{"compound": "GaAlAsSb", "space_group": "Pmm2", "method": "DFT-PBE", "formation enthalpy [eV per atom]": -0.3}
{"compound": "SiSn", "space_group": "Fm-3m", "method": "DFT-PBEsol", "formation enthalpy [eV per atom]": 0.3}
{"compound": "In3AlN4", "space_group": "P3m1", "method": "PW91", "remark": "doubtful: it includes the strain energy of another functional's geometry", "formation enthalpy [eV per atom]": -0.2}
{"compound": "In3Ga3PAs5", "space_group": "Pmm2", "method": "PET-OMat-S (machine-learned potential)", "formation enthalpy [eV per atom]": -0.3}